Q: What does Boltzmann equation in PET-MAD, on a structure that the potential relaxed and DFT didn't give for α-As2Te3 [C2/m] (temperature: 300)?
A: The share of the lattice thermal conductivity that is tunnelling between modes at 300 K by the Boltzmann equation in a learned potential is 6.40 %, the share of the heat-carrying phonons' scattering that is by four-phonon collisions at 300 K by the Boltzmann equation in a learned potential is 9.9 %, the free path beyond which half of the heat is carried at 300 K by the Boltzmann equation in a learned potential is 10.9 nm, the lattice thermal conductivity along a at 300 K by the Boltzmann equation in a learned potential is 0.41 W/(m K), the lattice thermal conductivity along b at 300 K by the Boltzmann equation in a learned potential is 2.93 W/(m K) and the lattice thermal conductivity along c at 300 K by the Boltzmann equation in a learned potential is 0.62 W/(m K).
Experimentally, it has a thermal conductivity of 0.025 W/(cm K), or 2.5 W/(m K) (300 K, lattice part) and a thermal conductivity of 2.5 W/(m K) (298 K).

Task: estimate the Boltzmann equation in PET-MAD, on a structure that the potential relaxed and DFT didn't result for FeBeSi [Pnma] (temperature: 300).
Answer: share of the lattice thermal conductivity that is tunnelling between modes at 300 K by the Boltzmann equation in a learned potential 2.00 %, share of the heat-carrying phonons' scattering that is by four-phonon collisions at 300 K by the Boltzmann equation in a learned potential 4.0 %, free path beyond which half of the heat is carried at 300 K by the Boltzmann equation in a learned potential 30.2 nm, lattice thermal conductivity along a at 300 K by the Boltzmann equation in a learned potential 23.32 W/(m K), lattice thermal conductivity along b at 300 K by the Boltzmann equation in a learned potential 27.56 W/(m K) and lattice thermal conductivity along c at 300 K by the Boltzmann equation in a learned potential 28.65 W/(m K)